Computed values

* Zr4Pd4LiAg3 [Imm2]: HSE theoretical band gap E$_{g}$ 0.0 eV
* CaPtSe6 [P-1], on the lattice of BaPtSe6: HSE theoretical band gap E$_{g}$ 1.1 eV
* Cs$_{2}$SiAs$_{2}$ [Ibam]: GW (G₀W₀@r2SCAN) theoretical band gap E$_{g}$ 2.1 eV
* Ga$_{3}$Al$_{2}$P$_{5}$ [R3m]: HSE theoretical band gap E$_{g}$ 2.3 eV
* AlB$_{2}$PAs$_{2}$ [Imm2], uniaxial strain ∥ [010]: +2.4%: HSEsol theoretical band gap E$_{g}$ 1.3 eV
* Rb$_{2}$TiF$_{4}$Cl$_{2}$ [C2/m]: TM theoretical band gap E$_{g}$ 3.4 eV
* Sc$_{3}$Ir$_{2}$Ag [Cmmm]: HSE theoretical band gap E$_{g}$ 0.0 eV
* CoRh$_{3}$As$_{4}$ [Pm]: GGA-PBEsol theoretical band gap E$_{g}$ 0.0 eV